compound & case & functional & remark & d_min(Al-Ru) at the Al solute [Å] & atoms-in-molecules (AIM) charge of the Al solute atom [e] & V_Voronoi of the Al solute [Å³] \\
\hline
interfacial Al in the Ru(0001)/bcc-Ta(110) coincidence-lattice supercell & lowest-energy site, 1 solute per 0.76 nm², 6:5 coincidence of surface cells, 19.5° rotation, Ta strained 0.2% and -1.8% & r2SCAN meta-GGA & an idealized interface, with no sites tried inside the Ta & 2.61 & 2.04 & 13.8 \\